When butylphosphonic acid adsorbed on clean Cu(111) surface (surface cell area 1.48 nm²) is calculated with transition-state theory on optB88-vdW//r2SCAN+rVV10 (remark: not checked against measurements), the Arrhenius activation energy of molecular desorption at 250 °C is 1.12 eV, the log10(k_des/s⁻¹) for molecular desorption at 150 °C is 5.2, the log10(k_des/s⁻¹) for molecular desorption at 250 °C is 7.8, the log10(k_des/s⁻¹) for molecular desorption at 350 °C is 9.5 and the log10(k_des/s⁻¹) for molecular desorption at 450 °C is 10.7. We ran transition-state theory on r2SCAN+rVV10 on tetraisopropoxohafnium adsorbed on a full inhibitor layer of bis(dimethylamino)dimethylsilane (bound by SiMe2(NMe2)2 + H* → SiC4H12N* + C2H7N; 2.1 per nm²) on non-crystalline SiO2 with 4.1 surface OH groups per square nanometer (surface cell area 1.45 nm²) (remark: not checked against measurements; one patch of a glass that a learned potential made; the slab has a lower form; with estimated vibrations) and found that its Arrhenius activation energy of molecular desorption at 250 °C is 1.07 eV, its log10 of the pre-exponential factor for molecular desorption in s⁻¹ at 250 °C is 21.9, its log10(k_des/s⁻¹) for molecular desorption at 150 °C is 9.1 and its log10(k_des/s⁻¹) for molecular desorption at 250 °C is 11.6. We ran transition-state theory on rev-vdW-DF2//r2SCAN+rVV10 on MoOF4 adsorbed on clean W(110) surface (surface cell area 1.13 nm²) (remark: this method missed its lab check on desorption; the adsorbed molecule has a nearly broken bond) and found that its Arrhenius activation energy of molecular desorption at 250 °C is 3.48 eV, its log10(k_des/s⁻¹) for molecular desorption at 150 °C is -23.7, its log10(k_des/s⁻¹) for molecular desorption at 250 °C is -15.8, its log10(k_des/s⁻¹) for molecular desorption at 350 °C is -10.4 and its log10(k_des/s⁻¹) for molecular desorption at 450 °C is -6.5. We ran transition-state theory on r2SCAN+rVV10 on MoO2Cl2 adsorbed on a full inhibitor layer of trimethoxy(propyl)silane (bound by Si(nPr)(OMe)3 → SiC6H15O3* + ½ H2; 1.9 per nm²) on clean Ru(0001) surface (surface cell area 1.57 nm²) (remark: not checked against measurements; it binds more strongly between the inhibitors; the adsorbed precursor is ionized, so this holds only at about one per cell; with estimated vibrations) and found that its Arrhenius activation energy of molecular desorption at 400 °C is 0.86 eV, its log10 of the pre-exponential factor for molecular desorption in s⁻¹ at 400 °C is 16.4, its log10(k_des/s⁻¹) for molecular desorption at 250 °C is 8.1, its log10(k_des/s⁻¹) for molecular desorption at 400 °C is 10.0 and its log10(k_des/s⁻¹) for molecular desorption at 550 °C is 11.1. When tetrakis(dimethylamido)hafnium adsorbed on non-crystalline Ta2O5 with 4.7 surface OH groups per square nanometer (surface cell area 1.27 nm²) is calculated with transition-state theory on optB88-vdW//r2SCAN+rVV10 (remark: not checked against measurements; one patch of a glass that a learned potential made; the slab has a lower form), the Arrhenius activation energy of molecular desorption at 250 °C is 2.03 eV, the log10(k_des/s⁻¹) for molecular desorption at 150 °C is -1.3, the log10(k_des/s⁻¹) for molecular desorption at 250 °C is 3.3, the log10(k_des/s⁻¹) for molecular desorption at 350 °C is 6.5 and the log10(k_des/s⁻¹) for molecular desorption at 450 °C is 8.7. When (cyclopentadienyl)tris(dimethylamido)zirconium adsorbed on amorphous Si3N4 with 4.3 NH2 and 4.3 NH per nm² (1.16 nm² cell) is calculated with transition-state theory on HSE06-D3(BJ)//r2SCAN+rVV10 (remark: not checked against measurements; one patch of a glass that a learned potential made; the slab has a lower form), the Arrhenius activation energy of molecular desorption at 250 °C is 1.11 eV, the log10(k_des/s⁻¹) for molecular desorption at 150 °C is 5.8, the log10(k_des/s⁻¹) for molecular desorption at 250 °C is 8.4, the log10(k_des/s⁻¹) for molecular desorption at 350 °C is 10.1 and the log10(k_des/s⁻¹) for molecular desorption at 450 °C is 11.3. We ran transition-state theory on rev-vdW-DF2//r2SCAN+rVV10 on MoCl5 adsorbed on a full inhibitor layer of bis(dimethylamino)dimethylsilane (bound by SiMe2(NMe2)2 + H* → SiC4H12N* + C2H7N; 1.4 per nm²), less one molecule per cell, on Cu2O(100) with 5.6×10¹⁴ cm⁻² bridging OH (copper native oxide model) (surface cell area 1.43 nm²) (remark: not checked against measurements; with estimated vibrations) and found that its Arrhenius activation energy of molecular desorption at 400 °C is 2.17 eV, its log10(k_des/s⁻¹) for molecular desorption at 250 °C is -4.0, its log10(k_des/s⁻¹) for molecular desorption at 400 °C is 0.7 and its log10(k_des/s⁻¹) for molecular desorption at 550 °C is 3.6. We ran transition-state theory on r2SCAN+rVV10 on MoCl5 adsorbed on a full inhibitor layer of acetic acid (bound by AcOH → C2H3O* + O* + ½ H2; 3.9 per nm²), less one molecule per cell, on clean Mo(110) surface (surface cell area 1.54 nm²) (remark: not checked against measurements; with estimated vibrations) and found that its Arrhenius activation energy of molecular desorption at 400 °C is 3.92 eV, its log10 of the pre-exponential factor for molecular desorption in s⁻¹ at 400 °C is 18.1, its log10(k_des/s⁻¹) for molecular desorption at 250 °C is -19.8, its log10(k_des/s⁻¹) for molecular desorption at 400 °C is -11.3 and its log10(k_des/s⁻¹) for molecular desorption at 550 °C is -6.0. We ran transition-state theory on r2SCAN+rVV10 on HfCl4 adsorbed on a full inhibitor layer of aniline (bound by aniline → C6H6N* + H*; 2.7 per nm²), less one molecule per cell, on bare NiSi(010) slab cut from the Pnma cell with b as its shortest edge (surface cell area 1.13 nm²) (remark: not checked against measurements; the slab has a lower form; with estimated vibrations) and found that its Arrhenius activation energy of molecular desorption at 250 °C is 1.31 eV, its log10 of the pre-exponential factor for molecular desorption in s⁻¹ at 250 °C is 18.0, its log10(k_des/s⁻¹) for molecular desorption at 150 °C is 2.4, its log10(k_des/s⁻¹) for molecular desorption at 250 °C is 5.4 and its log10(k_des/s⁻¹) for molecular desorption at 350 °C is 7.4. We ran transition-state theory on ωB97M-V//r2SCAN+rVV10 on bis(ethylcyclopentadienyl)ruthenium adsorbed on a full inhibitor layer of ethanol (bound by EtOH + OH* → C2H5O* + H2O; 5.9 per nm²), less one molecule per cell, on amorphous HfO2 with 6.7 OH per nm² (1.19 nm² cell) (remark: not checked against measurements; one patch of a glass that a learned potential made; with estimated vibrations) and found that its Arrhenius activation energy of molecular desorption at 250 °C is 0.93 eV, its log10(k_des/s⁻¹) for molecular desorption at 150 °C is 7.2, its log10(k_des/s⁻¹) for molecular desorption at 250 °C is 9.3 and its log10(k_des/s⁻¹) for molecular desorption at 350 °C is 10.7. When (1-ethyl-1,4-cyclohexadiene)(ethylbenzene)ruthenium adsorbed on a full inhibitor layer of trimethoxy(propyl)silane (bound by Si(nPr)(OMe)3 → SiC5H13O2* + CH3O*; 1.7 per nm²), less one molecule per cell, on bare (100) face of TiN (surface cell area 1.78 nm²) is calculated with transition-state theory on optB88-vdW//r2SCAN+rVV10 (remark: not checked against measurements; with estimated vibrations), the Arrhenius activation energy of molecular desorption at 250 °C is 1.23 eV, the log10(k_des/s⁻¹) for molecular desorption at 150 °C is 4.4, the log10(k_des/s⁻¹) for molecular desorption at 250 °C is 7.2 and the log10(k_des/s⁻¹) for molecular desorption at 350 °C is 9.1. We ran transition-state theory on optB88-vdW//r2SCAN+rVV10 on butanethiol adsorbed on clean Ta(110) surface (surface cell area 1.23 nm²) (remark: not checked against measurements) and found that its Arrhenius activation energy of molecular desorption at 250 °C is 1.69 eV, its log10(k_des/s⁻¹) for molecular desorption at 150 °C is -2.1, its log10(k_des/s⁻¹) for molecular desorption at 250 °C is 1.7, its log10(k_des/s⁻¹) for molecular desorption at 350 °C is 4.3 and its log10(k_des/s⁻¹) for molecular desorption at 450 °C is 6.2.